| Formula | Symmetry | Functional | Calculated smallest direct gap [eV] |
|---|---|---|---|
| monoclinic Ba₂BiSbO₆ | - | TASK | 3.802 |
| K₂BeO₂ | I4/mmm | HSEsol | 4.213 |